Calculations on NbMo$_{3}$N$_{4}$ (P2/m) with PET-OMat-S (machine-learned potential) yield a bulk modulus K of 332 GPa.
With r²SCAN, we obtain for HfZrO$_{4}$ (Pc) (under biaxial strain of +1.6% in the (001) plane) a m$_{h}$* (harmonic average over directions) of 1.651 m0, a strain-induced change in total energy of 7.827 meV per atom and a mean biaxial stress (tension positive) of 7.278 GPa.